monoclinic Y4PSe2O (space group P2/m) by MACE-MPA-0 (machine-learned potential) => bulk modulus B 85 GPa
FeAg9Zn2 (space group P4/mmm) by PET-OMat-S (machine-learned potential) => bulk modulus B 91 GPa
tetragonal MnGaAl (space group P42/mmc) by PBEsol => bulk modulus B 115 GPa
orthorhombic Sr4TiGeO8 (space group Cmmm) by MACE-MPA-0 (machine-learned potential) => bulk modulus B 124 GPa
cubic cadmium monoxide (space group Fm-3m) by rev-vdW-DF2 => bulk modulus B 132 GPa; vs measured: bulk modulus = 148 GPa (halite, static compression)
rhombohedral LaB2C (space group R-3m) by r2SCAN => bulk modulus B 142 GPa
orthorhombic Ti5NbNi6 (space group Immm) by r2SCAN => bulk modulus B 176 GPa
orthorhombic W2CoPt (space group Pmmm), on the lattice of W2IrPt by r2SCAN => bulk modulus B 216 GPa
YZnGa (space group Imm2) by PET-OMAD-S (machine-learned potential) => bulk modulus B 75 GPa
CaZrWO6 (space group P312) by PBEsol => bulk modulus B 107 GPa
tetragonal YFe2C2 (space group I4/mmm) by r2SCAN => bulk modulus B 177 GPa
NbPd2Au (space group R-3m) by PET-MAD-S 1.6 (machine-learned potential) => bulk modulus B 142 GPa